Calculated properties

Within r²SCAN+rVV10, the NiSi₂(110) (fluorite type)/Ru(0001) interface (remark: this method failed its lab check) is found to have a W_sep of 4.51 J/m2, a W_adh (upper limit 2 × metal surface energy) of 4.51 J/m2 and an angle of contact of 67 deg.